Calculated properties

## SrCoSeO<sub>6</sub>(11-20) surface [No. 149], thickness t = 9.7 Å
HISS results
remark: doubtful: this k-mesh is coarse for a metal
E<sub>vac</sub> − E<sub>CBM</sub>: 5.07 eV

## CsRbO [R3m], (11-20) surface, 4.1 Å film
LDA results
E<sub>vac</sub> − E<sub>CBM</sub>: 1.56 eV

## Fr<sub>2</sub>HgF<sub>2</sub>Cl<sub>2</sub>(100) surface [No. 139], thickness t = 9.9 Å
optPBE-vdW results
E<sub>vac</sub> − E<sub>CBM</sub>: 3.18 eV

## NaBaAgSnSe4 [I-4], (100) surface, 7.4 Å film
PBEsol results
E<sub>vac</sub> − E<sub>CBM</sub>: 3.78 eV

## Cd<sub>2</sub>STe(11-20) surface [No. 160], thickness t = 6.5 Å
PBEsol results
E<sub>vac</sub> − E<sub>CBM</sub>: 3.98 eV

## cerium(IV) oxide, (111) slab, approx. thickness 9 Å, S instead of the outermost O
HISS results
E<sub>vac</sub> − E<sub>CBM</sub>: 6.26 eV

## In<sub>4</sub>GaAsSb<sub>4</sub>(11-20) surface [No. 160], thickness t = 6.7 Å
HSEsol results
remark: doubtful: this k-mesh is coarse for a metal
E<sub>vac</sub> − E<sub>CBM</sub>: 4.35 eV

## NaHgF<sub>3</sub>(11-20) surface [No. 161], thickness t = 5.9 Å
HSE06 results
E<sub>vac</sub> − E<sub>CBM</sub>: 4.12 eV

## Al2PAs [Pmn21], (100) surface, 3.9 Å film
LDA results
E<sub>vac</sub> − E<sub>CBM</sub>: 3.97 eV

## Na<sub>4</sub>AgCl<sub>5</sub>(11-20) surface [No. 166], thickness t = 5.9 Å
HSE12 results
E<sub>vac</sub> − E<sub>CBM</sub>: 1.84 eV

## zinc metagermanate ilmenite(10-11) surface, thickness t = 4.1 Å
r²SCAN results
E<sub>vac</sub> − E<sub>CBM</sub>: 3.92 eV

## MgHf2O5 [Cmcm], (001) surface, 5.2 Å film
r²SCAN results
E<sub>vac</sub> − E<sub>CBM</sub>: 1.86 eV

## Cs<sub>2</sub>Li<sub>3</sub>Br<sub>5</sub>(010) surface [No. 12], thickness t = 6.5 Å
HSE06 results
E<sub>vac</sub> − E<sub>CBM</sub>: 1.42 eV

## In<sub>5</sub>GaTeSe<sub>5</sub> [No. 8], two-dimensional structure, 2 monolayers
TASK results
remark: doubtful
E<sub>vac</sub> − E<sub>CBM</sub>: 3.71 eV

## GeSiO<sub>4</sub>(001) surface [No. 113], thickness t = 16.7 Å
r²SCAN results
E<sub>vac</sub> − E<sub>CBM</sub>: 5.01 eV

## BaAgBi(100) surface [No. 129], thickness t = 10.0 Å
LDA results
E<sub>vac</sub> − E<sub>CBM</sub>: 2.96 eV

## ScInCrF6 [C2], (100) surface, 5.8 Å film
r2SCAN+rVV10 results
E<sub>vac</sub> − E<sub>CBM</sub>: 2.51 eV

## Hg<sub>3</sub>SeTe<sub>2</sub>(100) surface [No. 119], thickness t = 9.1 Å
rSCAN results
E<sub>vac</sub> − E<sub>CBM</sub>: 4.48 eV

## KAgF<sub>6</sub>(11-20) surface [No. 166], thickness t = 3.8 Å
HSEsol results
E<sub>vac</sub> − E<sub>CBM</sub>: 7.47 eV

## Zn<sub>4</sub>O<sub>3</sub>S(100) surface [No. 121], thickness t = 7.2 Å
r²SCAN results
E<sub>vac</sub> − E<sub>CBM</sub>: 4.29 eV

## Si<sub>2</sub>GeSn(010) surface [No. 42], 19.4-Å-thick slab passivated with hydrogen
PBEsol results
E<sub>vac</sub> − E<sub>CBM</sub>: 4.02 eV

## Sr<sub>3</sub>PbTe<sub>4</sub>(110) surface [No. 123], thickness t = 9.8 Å
vdW-DF2 results
E<sub>vac</sub> − E<sub>CBM</sub>: 3.50 eV

## Ge<sub>2</sub>O<sub>3</sub>, two-dimensional structure
PBEsol results
E<sub>vac</sub> − E<sub>CBM</sub>: 2.25 eV

## CuBiSeTe [No. 166], two-dimensional structure, 1L
TM results
E<sub>vac</sub> − E<sub>CBM</sub>: 4.54 eV

## Mg<sub>2</sub>MnCl<sub>6</sub>, S<sub>Cl</sub> (next to 1 Mg and 2 Mn) in a sheet, 1 out of 18
HSE06 results
E<sub>vac</sub> − E<sub>CBM</sub>: 6.20 eV

## IrF3 [R-3c], (10-10) surface, 7.1 Å film
r²SCAN results
E<sub>vac</sub> − E<sub>CBM</sub>: 5.93 eV

## AcPtI, Br substituting for I in a sheet, 12.5% Br
r²SCAN results
E<sub>vac</sub> − E<sub>CBM</sub>: 3.91 eV

## LaCoPoO<sub>6</sub>(11-20) surface [No. 149], thickness t = 5.2 Å
PBEsol+SOC results
E<sub>vac</sub> − E<sub>CBM</sub>: 5.56 eV

## strontium pyrovanadate(110) surface [No. 12], thickness t = 11.8 Å
HSE06 results
E<sub>vac</sub> − E<sub>CBM</sub>: 1.99 eV

## SnPtS<sub>2</sub>Te<sub>2</sub>(110) surface [No. 44], thickness t = 10.8 Å
WC results
E<sub>vac</sub> − E<sub>CBM</sub>: 4.89 eV

## calcium fluoride(311) surface [No. 225], thickness t = 21.2 Å
HSE06 results
E<sub>vac</sub> − E<sub>CBM</sub>: 1.20 eV

## Ba<sub>2</sub>Zr<sub>3</sub>O<sub>8</sub>(110) surface [No. 12], thickness t = 17.2 Å
PBEsol results
E<sub>vac</sub> − E<sub>CBM</sub>: 1.44 eV